{"formula": "Ba₄Pt₃Si₁₆P₄", "sg": "P-43n, No. 218", "xc": "DFT-r2SCAN", "ρ [g cm⁻³]": 5.18, "formation energy ΔEcp relative to the most competing phases [meV atom⁻¹]": 96, "energy of cohesion [eV per atom]": 4.69}
{"formula": "suredaite (PbSnS₃)", "case": "(001)-oriented surface", "xc": "r2SCAN+rVV10", "E_surf [J m-2]": 0.30}
{"formula": "Zr₃TaN₄", "sg": "Pm-3m, No. 221", "xc": "DFT-r2SCAN", "shear modulus [GPa]": 157, "Young modulus [GPa]": 397}
{"formula": "InSe₂", "sg": "C2/m, No. 12", "case": "(001)-oriented surface", "xc": "r2SCAN+rVV10", "E_surf [J m-2]": 0.14}
{"formula": "Be2NiO3", "sg": "P42/mmc", "xc": "HSEsol", "mean atomic volume [Å³ per atom]": 7.6}
{"formula": "1T-Li₂NiO₂", "xc": "DFT-r2SCAN", "site magnetic moment (max.) [Bohr magnetons]": 1.63, "magnetization [T]": 0.00, "energetic preference for ferromagnetism over the lowest-lying alternative ordering [meV per magnetic atom]": -1}
{"formula": "Sr2Nb2O7", "sg": "Ima2", "xc": "DFT-r2SCAN", "hydrostatic piezoelectric charge coefficient [pC/N]": 8.2, "minimum principal strain per unit electric field along the polar axis [pC/N]": -13.6, "maximum shear piezoelectric coefficient [pC/N]": 55.0, "maximum thickness-shear electromechanical coupling coefficient k² [%]": 22.0}
{"formula": "Mg₂Al₇O", "sg": "R-3m, No. 166", "case": "spin-orbit: if heavy", "xc": "DFT-r2SCAN", "300 K resistivity of 8-nm-wide square nanowires from r2SCAN, corrected for spin-orbit interaction where applicable [micro-ohm cm]": 10.6}
{"formula": "Al2SiC", "sg": "R3m", "xc": "DFT-r2SCAN", "current spin polarization (I_maj − I_min)/(I_maj + I_min) [%]": 0.00, "smallest principal value of the plasma frequency tensor [eV]": 4.52, "maximum plasma frequency over all directions [eV]": 7.02, "ρλ figure of merit [10⁻¹⁶ Ω m²]": 11.1, "resistivity times electron mean free path along the axis where the product is smallest [10⁻¹⁶ Ω m²]": 9.6, "ρ × λ (worst-case axis) [10⁻¹⁶ Ω m²]": 16.3}
{"formula": "CaCo₅O₁₀", "sg": "P-1, No. 2", "xc": "r2SCAN+U", "mean atomic volume [Å³ per atom]": 11.6}
{"formula": "delafossite CuCoO2", "sg": "R-3m", "xc": "DFT-r2SCAN", "shear modulus [GPa]": 78, "Young modulus [GPa]": 207}
{"formula": "Tl2Ti2O7", "sg": "Pnma", "xc": "DFT-r2SCAN", "mean atomic volume [Å³ per atom]": 11.9}
{"formula": "LiNiGaAl", "sg": "F-43m, No. 216", "xc": "DFT-r2SCAN", "formation energy [eV per atom]": -0.43}
{"formula": "ordered Ga₀.₂Al₀.₈N", "sg": "I-4m2, No. 119", "case": "(118)-oriented surface", "xc": "DFT-r2SCAN", "E_surf [J m-2]": 3.01}
{"formula": "BaThTe₃", "sg": "Pnma, No. 62", "case": "(001)-oriented surface", "xc": "DFT-r2SCAN", "E_surf [J m-2]": 0.31}
{"formula": "TiVH3", "sg": "R3m", "xc": "DFT-r2SCAN", "net magnetic moment μ [Bohr magnetons per atom]": 0.00}
{"formula": "gallium vanadate (GaVO₄)", "sg": "R3c, No. 161", "xc": "DFT-r2SCAN", "incompressibility [GPa]": 60}
{"formula": "CsRbTlAsTe₃", "sg": "P2₁3, No. 198", "case": "(321)-oriented surface", "xc": "r2SCAN+rVV10", "E_surf [J m-2]": 0.33}
{"formula": "PtS", "sg": "P42/mmc", "xc": "DFT-r2SCAN", "ρ [g cm⁻³]": 10.10, "formation energy ΔEcp relative to the most competing phases [meV atom⁻¹]": -124, "energy of cohesion [eV per atom]": 4.86, "measured": "density = 10.04 g/cm³ (298 K), cohesive energy = 4.83 eV per atom"}
{"formula": "Ni2RhIr2", "sg": "Cm", "xc": "r2SCAN+rVV10", "incompressibility [GPa]": 310}
{"formula": "GdWN3", "sg": "Pna21", "xc": "DFT-r2SCAN", "incompressibility [GPa]": 199}
{"formula": "Rb4Hf4Ge3O16", "sg": "P-4", "xc": "r2SCANh", "formation energy [eV per atom]": -2.73}
{"formula": "Cs₄Al₂O₄(O₂)", "sg": "P2/m, No. 10", "xc": "DFT-r2SCAN", "ρ [g cm⁻³]": 4.43, "formation energy ΔEcp relative to the most competing phases [meV atom⁻¹]": 54, "energy of cohesion [eV per atom]": 4.42}
{"formula": "Mg₃SnBr₃", "sg": "Pm-3m, No. 221", "xc": "DFT-PBEsol", "ρ [g cm⁻³]": 3.92, "formation energy ΔEcp relative to the most competing phases [meV atom⁻¹]": 290, "D(EF) [per eV per atom]": 0.81}